Simulation summary

With DFT-LDA, we obtain for AgCuGa3La (No. 187) (remark: doubtful: it includes the strain energy of another functional's geometry) an enthalpy of formation of -0.4 eV/atom. With DFT (PBEsol), we obtain for CrNi5 (No. 65) an enthalpy of formation of 0.0 eV/atom. With rev-vdW-DF2, we obtain for S6SeSn4Te (No. 160) (remark: doubtful: it includes the strain energy of another functional's geometry) an enthalpy of formation of -0.4 eV/atom. With PET-OMat-S (machine-learned potential), we obtain for CuI6Sr2 (No. 12) (remark: doubtful: it includes the strain energy of another functional's geometry) an enthalpy of formation of -1.2 eV/atom. Calculations on C2GeTi3 (No. 194) with PET-OMAD-S (machine-learned potential) yield an enthalpy of formation of -0.9 eV/atom. With MS-PBEl, we obtain for CaNa4Sb2 (No. 166) an enthalpy of formation of -0.6 eV/atom. Calculations on SeTa3 (No. 223) with OFR2 yield an enthalpy of formation of 0.0 eV/atom. Calculations on MgPbSnTe3 (No. 44) with r2SCAN meta-GGA yield an enthalpy of formation of -0.6 eV/atom. Calculations on CaGaSiSr (No. 38) with PET-MAD-S 1.6 (machine-learned potential) yield an enthalpy of formation of -0.6 eV/atom. Calculations on ordered Sc0.5Al0.5N (No. 59) with r2SCAN meta-GGA yield an enthalpy of formation of -1.8 eV/atom. Calculations on CaNbP2 (No. 166) with r2SCAN+SOC yield an enthalpy of formation of -1.1 eV/atom. With HSE06 hybrid DFT, we obtain for MoNb2Ni3Ru3W3 (No. 2) an enthalpy of formation of 0.0 eV/atom. With HSE06 hybrid DFT, we obtain for CNRu2Ti2 (No. 6) (remark: doubtful: it includes the strain energy of another functional's geometry) an enthalpy of formation of -0.6 eV/atom. Calculations on ordered Hf0.5Zr0.5O (No. 150) with HSE06 hybrid DFT yield an enthalpy of formation of -2.7 eV/atom. Calculations on In3GaN3Sb (R3m) with r2SCAN+SOC yield an enthalpy of formation of 0.0 eV/atom. Calculations on Al2HfSi (No. 119) with MACE-MPA-0 (machine-learned potential) yield an enthalpy of formation of -0.4 eV/atom. Calculations on Au2HgTe2 (Pmmn) with r2SCAN meta-GGA yield an enthalpy of formation of 0.0 eV/atom. Calculations on ordered MgSe0.6Te0.4 (No. 44) with PBEsol+D3(BJ) (remark: doubtful: it includes the strain energy of another functional's geometry) yield an enthalpy of formation of -1.0 eV/atom. Calculations on CaRuZn (No. 74) with PET-OMAD-S (machine-learned potential) yield an enthalpy of formation of -0.2 eV/atom. With DFT (PBEsol), we obtain for ZnInF6 (R-3) an enthalpy of formation of -2.0 eV/atom. Calculations on As2Ga4NP (No. 38) with HSE06 hybrid DFT yield an enthalpy of formation of -0.3 eV/atom. Calculations on Mn3Ga (Fm-3m) with DFT-LDA yield an enthalpy of formation of 0.0 eV/atom. With DFT-LDA, we obtain for Cd2Te3Zn (No. 36) (remark: doubtful: it includes the strain energy of another functional's geometry) an enthalpy of formation of -0.3 eV/atom. With revTPSS, we obtain for GeSc2Te (No. 160) an enthalpy of formation of -1.0 eV/atom. Calculations on ordered Hf0.5Ti0.5Fe5 (No. 12) with AM05 (remark: doubtful: it includes the strain energy of another functional's geometry) yield an enthalpy of formation of -0.1 eV/atom. With r2SCAN+D3(BJ)-ATM, we obtain for BaHfO5Si (No. 15) (remark: doubtful: it includes the strain energy of another functional's geometry) an enthalpy of formation of -3.4 eV/atom. With SCAN+rVV10, we obtain for Be3ZnSeTe3 (R3m) (remark: doubtful: it includes the strain energy of another functional's geometry) an enthalpy of formation of -0.5 eV/atom. With SevenNet-l3i5 (machine-learned potential), we obtain for Cu2Hf3Rh (No. 123) an enthalpy of formation of -0.4 eV/atom. With mBEEF, we obtain for C2Hf3N2Nb (No. 65) (remark: doubtful: it includes the strain energy of another functional's geometry) an enthalpy of formation of -1.3 eV/atom. With HSE06 hybrid DFT, we obtain for Cu4PdSr (No. 187) an enthalpy of formation of -0.2 eV/atom. Calculations on Ba2LuO6P (No. 225) with SCAN (remark: doubtful: it includes the strain energy of another functional's geometry) yield an enthalpy of formation of -3.1 eV/atom. With DFT (PBEsol), we obtain for Al3AsNP (No. 44) an enthalpy of formation of -0.6 eV/atom.